First-principles data

YScIn intermetallic (space group Pnma) (non-spin-polarized) was studied in r²SCAN, where its bulk modulus equals 59 GPa.